{"formula": "a shorted capacitor of wurtzite Al0.86B0.14N (0001) between W(111) electrodes", "case": "8 cation planes thick, ordered alloy with zigzag chains of the rarer cation, bcc W strained to fit the film, abrupt single-domain model, at the interface that the polarization points toward", "xc": "r2SCAN+rVV10", "remark": "not checked against measurements; the film reconstructed here", "number of contacts from film Al to electrode W, normalized by interface area [per nm²]": 25.1, "minimum d(Al–W) across the interface (film Al, electrode W) [Å]": 2.59, "avg. contact length, film Al to electrode W [Å]": 2.89}